When a neutral missing W atom (v_W) in In1 O4 W1 (Cmmm) (simulation box of 24 atoms) is calculated with optB88-vdW, the density of states within about 0.4 eV of the Fermi energy is 0.514 states/eV per atom.

We ran r²SCAN on Ba substituting for Sc in AlB2-type ScB2 (P6/mmm) (1 in 8) and found that its density of states within about 0.4 eV of the Fermi energy is 0.315 states/eV per atom.

When P replacing S (P_S) in Ag3 F2 S1 (C2/m) (substituted fraction x = 1/5) is calculated with GGA-PBEsol, the density of states within about 0.4 eV of the Fermi energy is 0.243 states/eV per atom.

When Cd replacing In (Cd_In) (site 3 of 5) in In12 Sc1 Sr3 (P4/mmm) (substituted fraction x = 1/24) is calculated with HSE, the density of states within about 0.4 eV of the Fermi energy is 0.406 states/eV per atom.

When Ir1 Si1 Ta1 (P2₁/m) is calculated with HSE, the density of states within about 0.4 eV of the Fermi energy is 0.249 states/eV per atom.

When P replacing C (P_C) (site 2 of 2) in dimolybdenum carbide (P3̄1m) (substituted fraction x = 1/9) is calculated with HSE, the density of states within about 0.4 eV of the Fermi energy is 0.511 states/eV per atom.

When In replacing Mg (In_Mg) (site 5 of 5) in Mg15 Y1 (P6̄m2) (substituted fraction x = 1/30) is calculated with rev-vdW-DF2, the density of states within about 0.4 eV of the Fermi energy is 0.444 states/eV per atom.

When Ge4 Ni4 Sr3 (I4̄3m) is calculated with r2SCAN+rVV10, the density of states within about 0.4 eV of the Fermi energy is 0.585 states/eV per atom.

We ran LDA (VWN) on Bi replacing Te (Bi_Te) in In2 Te1 (P3̄m1) (substituted fraction x = 1/9) (remark: doubtful) and found that its density of states within about 0.4 eV of the Fermi energy is 0.295 states/eV per atom.

When a neutral Cu-on-Au antisite defect (Cu_Au) in Au1 Cu4 La1 (F4̄3m) (simulation box of 24 atoms) is calculated with WC, the density of states within about 0.4 eV of the Fermi energy is 0.456 states/eV per atom.

We ran GGA-PBEsol on LiUFe4P4 (Cmmm) and found that its density of states within about 0.4 eV of the Fermi energy is 0.880 states/eV per atom, its alloy formation enthalpy from the I4/mmm parent compounds UFe₂P₂ and LiFe₂P₂ is -8.465 meV/atom, its G_Hill is 102.8 GPa, its VRH Young's modulus is 261.0 GPa, its highest zone-center phonon frequency of the computed cell is 480.1 cm-1 and its Poisson's ratio (Hill) is 0.270.

When TaNb6In (Pm-3) is calculated with SOGGA, the density of states within about 0.4 eV of the Fermi energy is 0.989 states/eV per atom.

When Hf3Ti2NbO10 (Cm) is calculated with r²SCAN, the density of states within about 0.4 eV of the Fermi energy is 0.183 states/eV per atom, the spin polarization near the Fermi level is 46.15 % and the maximum atom-resolved spin moment is 1.038 μB.

We ran HISS on Al8 Co1 Sc2 (P4/mmm) and found that its density of states within about 0.4 eV of the Fermi energy is 0.243 states/eV per atom.

When a neutral Ge-on-Cu antisite defect (Ge_Cu) (site 2 of 3) in Cu5 Ge1 (C2/m) (simulation box of 36 atoms) is calculated with r2SCAN+D3(BJ)-ATM, the density of states within about 0.4 eV of the Fermi energy is 0.280 states/eV per atom.

We ran MS-PBEl on In3 Sb1 Se2 (I4/mmm) (remark: doubtful) and found that its density of states within about 0.4 eV of the Fermi energy is 0.288 states/eV per atom.

We ran AM05 on Al replacing Pt (Al_Pt) in Cu3Au-type PtNi₃ (substituted fraction x = 1/8) and found that its density of states within about 0.4 eV of the Fermi energy is 1.511 states/eV per atom, its spin polarization near the Fermi level is -50.19 %, its total magnetization of the cell is 16.9 μB and its maximum atom-resolved spin moment is 0.649 μB.

When a neutral Pt-on-Al antisite defect (Pt_Al) (8-fold site) in Al2 Ni2 Pt1 Ru1 (P4mm) (simulation box of 24 atoms) is calculated with GGA-PBEsol, the density of states within about 0.4 eV of the Fermi energy is 0.864 states/eV per atom.

When a neutral Ga-on-Ir antisite in La2Ir3Ga (R-3m) (24-atom cell) is calculated with r2SCAN+D3(BJ)-ATM+SOC, the density of states within about 0.4 eV of the Fermi energy is 0.534 states/eV per atom.

When Sn1 Te2 Y3 (Immm) is calculated with GGA-PBEsol, the density of states within about 0.4 eV of the Fermi energy is 0.340 states/eV per atom, the G_Hill is 36.12 GPa, the VRH Young's modulus is 91.07 GPa and the Poisson's ratio (Hill) is 0.261.

When a neutral Hf vacancy in HfTiIr4Zn2 (P4/mmm) (32-atom cell) is calculated with TM, the density of states within about 0.4 eV of the Fermi energy is 0.333 states/eV per atom.

We ran LDA on Ge substituting for Si (10-fold site) in Co2AuSi4 (R-3m) (1 in 16) and found that its density of states within about 0.4 eV of the Fermi energy is 0.399 states/eV per atom.

We ran HSE on Nb substituting for W in ZrWCoSi2 (I-4m2) (1 in 5) and found that its density of states within about 0.4 eV of the Fermi energy is 0.381 states/eV per atom, its spin polarization near the Fermi level is 5.46 %, its total magnetization of the cell is 12.15 μB and its maximum atom-resolved spin moment is 1.907 μB.

When a neutral Al-on-Pd antisite defect (Al_Pd) in Al4 Ca2 Pd1 Pt3 (P4̄m2) (simulation box of 40 atoms) is calculated with r2SCAN+D3(BJ), the density of states within about 0.4 eV of the Fermi energy is 0.454 states/eV per atom.